orthorhombic CoF4 (Cmc21) by r2SCAN meta-GGA → computed direct band gap 2.42 eV
monoclinic NbTeSCl2 (Cm) by HSE06 hybrid DFT → computed direct band gap 1.60 eV
rhombohedral CsBi2O3I (R3m) by r2SCANh → computed direct band gap 4.27 eV, volumetric mass density 5.51 g/cm^3, ΔE vs. competing phases 70 meV atom⁻¹
monoclinic Cs2MgPb4 (P21), no spin by DFT (PBE) → computed direct band gap 0.78 eV
monoclinic PbLu2F8 (C2/m) by HSE06 hybrid DFT → computed direct band gap 7.47 eV
Rb2TlInF6 (Fm-3m) by HSE06 hybrid DFT → computed direct band gap 5.58 eV, volumetric mass density 4.77 g/cm^3, ΔE vs. competing phases 32 meV atom⁻¹
trigonal LiGeN (P3m1) by vdW-DF-cx → computed direct band gap 2.16 eV
monoclinic Tl2Cu3Pd2PtO8 (C2/c) by r2SCAN+rVV10 → computed direct band gap 0.60 eV